| formula | space group | case | method | remark | isotropic hyperfine coupling to arsenic-75 [MHz] | axial hyperfine interaction parameter b for ⁷⁵As (where A∥ = a + 2b) [MHz] |
|---|---|---|---|---|---|---|
| zinc-blende GaAs | F-43m | interstitial As, charge 0, spin 1/2, about Cs symmetry, nucleus: As with 4 Ga at 2.44 to 2.48 Å, 3.24 Å from the atom with the most spin, mean of 2 alike | r2SCAN on HSE06 geometries | the isotropic part lacks core polarization; in a test radical the isotropic part was over 25% off the all-electron value | 136 | 11.2 |